Q: What does r2SCAN+rVV10, with faces that a learned potential relaxed and DFT didn't give for K2Ag4S3 (C2/m)?
A: The formation energy of a 5 nm particle, from slabs that a learned potential relaxed and DFT didn't is -0.522 eV per atom.

Task: estimate the DFT (r2SCAN) result for Ti16Sn3MoO40 (P1).
Answer: magnetic moment 0.00 μB/atom

Task: estimate the hybrid DFT (HSE06) result for BeP2 (No. 15).
Answer: theoretical least direct gap 1.64 eV

Task: estimate the DFT (r2SCAN) result for Mo5W7 (No. 65).
Answer: bulk modulus 300 GPa

Task: estimate the hybrid DFT (HSE06) result for Sr3CdO4 (Pm-3m).
Answer: theoretical least direct gap 2.17 eV and theoretical band gap with spin-orbit coupling 1.89 eV

Task: estimate the r2SCAN+U result for LiNiO4Sb (No. 91).
Answer: theoretical least direct gap 2.85 eV and theoretical band gap with spin-orbit coupling 2.81 eV

Task: estimate the r2SCAN+rVV10 result for AgHg2 (No. 139).
Answer: volume 20.7 Å³/atom

Q: What does DFT (r2SCAN) give for a (20-1)-oriented PdSi3Y3 surface (No. 12)?
A: The adsorption energy of whole H2 in r2SCAN is -0.22 eV.